* rhombohedral Ag1 I3 V1 (space group R3̄): r²SCAN+rVV10 enthalpy of formation -0.59 eV/atom
* orthorhombic Ir1 Tc1 W2 (space group Pmm2): r2SCAN enthalpy of formation 0.00 eV/atom
* hexagonal Ir3 La1 Si2 (space group P6/mmm): PBE enthalpy of formation -0.93 eV/atom
* hexagonal Lu1 Pb1 Rh1 (space group P6̄2m): r2SCAN enthalpy of formation -0.70 eV/atom
* Ni2MnIn3Cl9 (space group Cmmm): r²SCAN+U+rVV10 enthalpy of formation -1.08 eV/atom
* Mn2Co3Ga (space group P-3m1): r2SCAN enthalpy of formation -0.18 eV/atom
* rhombohedral F1 Li3 S1 (space group R3̄c): r2SCAN enthalpy of formation -2.10 eV/atom
* tetragonal Cl1 Se1 V1 (space group I4̄m2): r2SCAN enthalpy of formation -1.27 eV/atom
* NiPdAl3 (space group P-3m1): r2SCAN enthalpy of formation -0.71 eV/atom
* monoclinic Co3 Nb1 Rh6 (space group C2/m): r2SCAN enthalpy of formation -0.14 eV/atom
* monoclinic Cl6 Cr1 Sr2 (space group C2/m): r²SCAN+rVV10 enthalpy of formation -2.40 eV/atom
* hexagonal N1 Nb1 (space group P6̄m2): r2SCAN enthalpy of formation -1.27 eV/atom [lab value: N1 Nb1 (phase not stated): formation enthalpy -237.7 kJ/mol (298 K)]
* trigonal Al4 Ge1 Ni4 Si1 (space group P3m1): r2SCAN enthalpy of formation -0.56 eV/atom
* cubic Cl6 Na1 Rb2 Sc1 (space group Fm3̄m): r²SCAN+rVV10 enthalpy of formation -2.42 eV/atom
* monoclinic Fe1 Li3 O4 (space group C2): r²SCAN+U enthalpy of formation -1.69 eV/atom
* NaAuTe4 (space group P21/c): r²SCAN+rVV10 enthalpy of formation -0.25 eV/atom
* AlB2-type YB2 (space group P6/mmm): r2SCAN enthalpy of formation -0.63 eV/atom
* orthorhombic Cu2 O2 Pd1 (space group Cmmm): HSE06 enthalpy of formation -0.47 eV/atom
* monoclinic Ag6 O8 Sr1 (space group C2/m): r2SCAN enthalpy of formation -0.51 eV/atom
* NaTlGa2Se4 (space group I422): r²SCAN+rVV10 enthalpy of formation -0.83 eV/atom
* ZrCl (space group R-3m): r²SCAN+D4 enthalpy of formation -1.58 eV/atom [lab value: formation enthalpy -63 kcal/mol (single crystal, 298.15 K)]
* trigonal Bi2 Mg1 Mn1 (space group P3̄m1): r2SCAN enthalpy of formation -0.10 eV/atom
* monoclinic Cl2 Pd1 (space group C2/m): r²SCAN+rVV10 enthalpy of formation -0.67 eV/atom [lab value: Cl2 Pd1 (phase not stated): formation enthalpy -171.5 kJ/mol (298 K)]
* cubic Cs2 Hg1 I4 (space group Fd3̄m): r²SCAN+rVV10 enthalpy of formation -1.08 eV/atom
* AlSiTe3 (space group P-31m): r2SCAN enthalpy of formation -0.34 eV/atom
* orthorhombic Al2 Lu1 Pt1 (space group Cmcm): PBEsol enthalpy of formation -0.98 eV/atom
* Cs2CoCrS4 (space group C2): r²SCAN+rVV10 enthalpy of formation -1.07 eV/atom
* orthorhombic Br1 Cd1 F1 (space group Pmmn): r²SCAN+rVV10 enthalpy of formation -1.73 eV/atom
* orthorhombic Co1 Mg2 Mn1 O4 (space group Cmmm): r²SCAN+U enthalpy of formation -2.31 eV/atom
* cubic Ac1 Ba1 Mn2 O6 (space group Fm3̄m): r²SCAN+U enthalpy of formation -2.77 eV/atom
* SrP3 (space group C2/m): HSE06 enthalpy of formation -0.73 eV/atom
* hexagonal B2 Co1 Gd1 Ir2 (space group P6₂22): r2SCAN enthalpy of formation -0.64 eV/atom